First-principles data

C₂₂H₂₂I₈N₄S₄ (space group #2) by r2SCAN+rVV10 => 2p-projected electron count per C site in the occupied bands 2.7, DOS-weighted average of E − E_VBM over occupied C 2p states -5.40 eV, 1s-projected electron count per H site in the occupied bands 0.6, DOS-weighted average of E − E_VBM over occupied H 1s states -6.36 eV, 2p-projected electron count per N site in the occupied bands 3.3, DOS-weighted average of E − E_VBM over occupied N 2p states -5.55 eV
Co2GeTa4Se12 (space group C2/m) by r2SCAN+rVV10 => 4p-projected electron count per Se site in the occupied bands 4.3, occupied Se 4p band center relative to the Fermi level -3.38 eV
Ga₂AuMg₆ (space group #189) by r2SCAN => 5d-projected electron count per Au site in the occupied bands 9.8, occupied Au 5d band center relative to the Fermi level -5.42 eV, 4s-projected electron count per Ga site in the occupied bands 1.7, occupied Ga 4s band center relative to the Fermi level -6.17 eV, 4p-projected electron count per Ga site in the occupied bands 3.4, occupied Ga 4p band center relative to the Fermi level -2.50 eV
graftonite-type Fe₃P₂O₈ by r2SCAN+U => 3d-projected electron count per Fe site in the occupied bands 6.2, DOS-weighted average of E − E_VBM over occupied Fe 3d states -3.26 eV, 3p-projected electron count per P site in the occupied bands 1.0, DOS-weighted average of E − E_VBM over occupied P 3p states -6.74 eV, 2p-projected electron count per O site in the occupied bands 5.1, DOS-weighted average of E − E_VBM over occupied O 2p states -4.53 eV
Pa2NHSe2 (space group Ibam) by r2SCAN => 1s-projected electron count per H site in the occupied bands 1.0, occupied H 1s band center relative to the Fermi level -5.13 eV, 4p-projected electron count per Se site in the occupied bands 4.3, occupied Se 4p band center relative to the Fermi level -3.76 eV
ScCuSrS₃ (space group #11) by r2SCAN => 3d-projected electron count per Cu site in the occupied bands 9.7, DOS-weighted average of E − E_VBM over occupied Cu 3d states -2.27 eV, 3d-projected electron count per Sc site in the occupied bands 1.6, 3p-projected electron count per S site in the occupied bands 5.0, DOS-weighted average of E − E_VBM over occupied S 3p states -3.39 eV
Al₁₂Ru₄Ce₃ (space group #194) by r2SCAN => 5d-projected electron count per Ce site in the occupied bands 2.6, occupied Ce 5d band center relative to the Fermi level -2.47 eV, 4f-projected electron count per Ce site in the occupied bands 1.0, occupied Ce 4f band center relative to the Fermi level -0.64 eV, 4d-projected electron count per Ru site in the occupied bands 7.6, occupied Ru 4d band center relative to the Fermi level -2.38 eV
PuY₂Rb₃Se₆ (space group #12) by r2SCAN+rVV10 => 4p-projected electron count per Rb site in the occupied bands 6.0, DOS-weighted average of E − E_VBM over occupied Rb 4p states -11.31 eV, 4d-projected electron count per Y site in the occupied bands 1.7, 6d-projected electron count per Pu site in the occupied bands 2.0, 5f-projected electron count per Pu site in the occupied bands 5.3, DOS-weighted average of E − E_VBM over occupied Pu 5f states -0.57 eV
Al₆Mo (space group #63) by r2SCAN => 4d-projected electron count per Mo site in the occupied bands 6.0, occupied Mo 4d band center relative to the Fermi level -2.01 eV, 3p-projected electron count per Al site in the occupied bands 2.0, occupied Al 3p band center relative to the Fermi level -3.72 eV
TiMnBi₂O₆ (space group #146) by r2SCAN+U => 6s-projected electron count per Bi site in the occupied bands 1.8, DOS-weighted average of E − E_VBM over occupied Bi 6s states -9.14 eV, 6p-projected electron count per Bi site in the occupied bands 1.3, DOS-weighted average of E − E_VBM over occupied Bi 6p states -4.60 eV, 3d-projected electron count per Mn site in the occupied bands 5.2, DOS-weighted average of E − E_VBM over occupied Mn 3d states -2.36 eV
C₁₅H₁₀CsNO₅ (space group #4) by r2SCAN+rVV10 => 2p-projected electron count per N site in the occupied bands 3.5, DOS-weighted average of E − E_VBM over occupied N 2p states -5.93 eV, 1s-projected electron count per H site in the occupied bands 0.7, DOS-weighted average of E − E_VBM over occupied H 1s states -5.66 eV
Mg6RhGa2 (space group P-62m) by r2SCAN => 4d-projected electron count per Rh site in the occupied bands 9.0, occupied Rh 4d band center relative to the Fermi level -2.13 eV, 4s-projected electron count per Ga site in the occupied bands 1.7, occupied Ga 4s band center relative to the Fermi level -6.03 eV, 4p-projected electron count per Ga site in the occupied bands 3.3, occupied Ga 4p band center relative to the Fermi level -2.54 eV
TiCo2Al3 (space group P4/mmm) by r2SCAN => 3d-projected electron count per Ti site in the occupied bands 3.0, occupied Ti 3d band center relative to the Fermi level -1.31 eV, 3d-projected electron count per Co site in the occupied bands 8.1, occupied Co 3d band center relative to the Fermi level -1.98 eV, 3p-projected electron count per Al site in the occupied bands 2.3, occupied Al 3p band center relative to the Fermi level -3.90 eV
La₅Ge₆ (space group #65) by r2SCAN => 5d-projected electron count per La site in the occupied bands 2.2, occupied La 5d band center relative to the Fermi level -1.95 eV, 4f-projected electron count per La site in the occupied bands 0.1, occupied La 4f band center relative to the Fermi level -1.58 eV, 4s-projected electron count per Ge site in the occupied bands 1.3, occupied Ge 4s band center relative to the Fermi level -8.56 eV
Pd₃Ba₂As (space group #25) by r2SCAN => 5p-projected electron count per Ba site in the occupied bands 6.0, occupied Ba 5p band center relative to the Fermi level -13.37 eV, 4d-projected electron count per Pd site in the occupied bands 9.5, occupied Pd 4d band center relative to the Fermi level -2.52 eV, 4s-projected electron count per As site in the occupied bands 1.7, occupied As 4s band center relative to the Fermi level -10.74 eV
ZrTaMnRu (space group P4mm) by r2SCAN => 4d-projected electron count per Ru site in the occupied bands 7.3, occupied Ru 4d band center relative to the Fermi level -3.13 eV
FeSbAs (space group #14) by r2SCAN => 3d-projected electron count per Fe site in the occupied bands 6.9, occupied Fe 3d band center relative to the Fermi level -2.05 eV, 5s-projected electron count per Sb site in the occupied bands 1.7, occupied Sb 5s band center relative to the Fermi level -9.25 eV, 5p-projected electron count per Sb site in the occupied bands 3.2, occupied Sb 5p band center relative to the Fermi level -3.24 eV
FrCuPuTe3 (space group Cmcm) by r2SCAN+rVV10 => 3d-projected electron count per Cu site in the occupied bands 9.8, DOS-weighted average of E − E_VBM over occupied Cu 3d states -2.11 eV, 6d-projected electron count per Pu site in the occupied bands 2.5, 5f-projected electron count per Pu site in the occupied bands 5.2, DOS-weighted average of E − E_VBM over occupied Pu 5f states -1.29 eV, 5s-projected electron count per Te site in the occupied bands 1.7
Ga₅Sm₃O₁₂ (space group #230) by r2SCAN => 2p-projected electron count per O site in the occupied bands 4.9, DOS-weighted average of E − E_VBM over occupied O 2p states -1.71 eV
Ga₄Ag₄La₃ (space group #71) by r2SCAN => 4s-projected electron count per Ga site in the occupied bands 1.3, occupied Ga 4s band center relative to the Fermi level -6.33 eV, 4p-projected electron count per Ga site in the occupied bands 2.4, occupied Ga 4p band center relative to the Fermi level -2.00 eV
Al₂Rh₂CoFeHf₂ (space group #115) by r2SCAN => 5d-projected electron count per Hf site in the occupied bands 3.1, occupied Hf 5d band center relative to the Fermi level -3.13 eV, 3d-projected electron count per Fe site in the occupied bands 7.0, occupied Fe 3d band center relative to the Fermi level -1.61 eV, 3d-projected electron count per Co site in the occupied bands 7.9, occupied Co 3d band center relative to the Fermi level -2.21 eV
Cu₂Pd₂Hf₃As₄ (space group #6) by r2SCAN => 4s-projected electron count per As site in the occupied bands 1.5, occupied As 4s band center relative to the Fermi level -12.30 eV, 4p-projected electron count per As site in the occupied bands 3.8, occupied As 4p band center relative to the Fermi level -4.42 eV
Ag₃Br₃F (space group #63) by r2SCAN+rVV10 => 4d-projected electron count per Ag site in the occupied bands 9.8, occupied Ag 4d band center relative to the Fermi level -2.72 eV, 4p-projected electron count per Br site in the occupied bands 5.4, occupied Br 4p band center relative to the Fermi level -2.87 eV, 2p-projected electron count per F site in the occupied bands 5.7, occupied F 2p band center relative to the Fermi level -3.59 eV
La3Ni4Cu2 (space group C2/m) by r2SCAN => 5d-projected electron count per La site in the occupied bands 2.4, occupied La 5d band center relative to the Fermi level -2.29 eV, 4f-projected electron count per La site in the occupied bands 0.2, occupied La 4f band center relative to the Fermi level -1.79 eV, 3d-projected electron count per Ni site in the occupied bands 8.9, occupied Ni 3d band center relative to the Fermi level -1.82 eV
Sr3In4Sn2 (space group C2/m) by r2SCAN => 5p-projected electron count per Sn site in the occupied bands 3.4, occupied Sn 5p band center relative to the Fermi level -2.25 eV
BaTi₂P₄O₁₄ (space group #15) by r2SCAN+U => 2p-projected electron count per O site in the occupied bands 4.9, DOS-weighted average of E − E_VBM over occupied O 2p states -5.22 eV
V2(HPO4)3(PO4) (space group P1) by r2SCAN+U => 2p-projected electron count per O site in the occupied bands 5.0, DOS-weighted average of E − E_VBM over occupied O 2p states -3.72 eV
LuNi2O4 (space group Fd-3m) by r2SCAN+U => 2p-projected electron count per O site in the occupied bands 5.0, occupied O 2p band center relative to the Fermi level -3.28 eV
Al3Sn(BO3)4 (space group R32) by r2SCAN => 3p-projected electron count per Al site in the occupied bands 0.7, DOS-weighted average of E − E_VBM over occupied Al 3p states -6.64 eV, 5s-projected electron count per Sn site in the occupied bands 1.4, DOS-weighted average of E − E_VBM over occupied Sn 5s states -5.36 eV, 5p-projected electron count per Sn site in the occupied bands 0.9, DOS-weighted average of E − E_VBM over occupied Sn 5p states -5.83 eV
Zn₆Y₂Ge₃ (space group #189) by r2SCAN => 4d-projected electron count per Y site in the occupied bands 2.4, occupied Y 4d band center relative to the Fermi level -2.92 eV, 3d-projected electron count per Zn site in the occupied bands 10, occupied Zn 3d band center relative to the Fermi level -8.13 eV, 4s-projected electron count per Ge site in the occupied bands 1.5, occupied Ge 4s band center relative to the Fermi level -9.54 eV
IrBa₂KO₄ (space group #139) by r2SCAN => 3p-projected electron count per K site in the occupied bands 5.9, DOS-weighted average of E − E_VBM over occupied K 3p states -13.93 eV, 5p-projected electron count per Ba site in the occupied bands 5.9, DOS-weighted average of E − E_VBM over occupied Ba 5p states -12.77 eV, 5d-projected electron count per Ir site in the occupied bands 6.9, DOS-weighted average of E − E_VBM over occupied Ir 5d states -3.32 eV
InAgMg₁₄ (space group #123) by r2SCAN => 4d-projected electron count per Ag site in the occupied bands 9.9, occupied Ag 4d band center relative to the Fermi level -5.17 eV, 5s-projected electron count per In site in the occupied bands 1.7, occupied In 5s band center relative to the Fermi level -5.75 eV, 5p-projected electron count per In site in the occupied bands 3.8, occupied In 5p band center relative to the Fermi level -2.73 eV